DFT results

Ba6Ni5O15 (space group R32); PBEsol; magnetization M 0.08 Bohr magnetons per atom
TiRu$_6$Ge$_6$ (space group P6/mmm); HSE06; magnetization M 0.34 Bohr magnetons per atom
LiCa2RuO6 (space group I4/m), +0.8% uniaxial strain along [110]; r2SCAN+D3(BJ)-ATM; magnetization M 0.10 Bohr magnetons per atom
Fe3N2 (space group I4/mmm), spins ferromagnetic; MS-B86bl; magnetization M 1.56 Bohr magnetons per atom
URh2Ge2 (space group Fmmm, no. 69); PBEsol; magnetization M 0.00 Bohr magnetons per atom
Hf2CrN (space group P63/mmc); HSE06 (remark: not the ground state); magnetization M 0.71 Bohr magnetons per atom
SrCaCoMoO$_6$ (space group I-4); r2SCAN; magnetization M 0.30 Bohr magnetons per atom
FeAl (space group Pm-3m), +3% shear strain between [001] and [110]; HSE06 (remark: doubtful: the cells may be in different spin or electronic states, so their differences needn't come from the stated change); magnetization M 0.47 Bohr magnetons per atom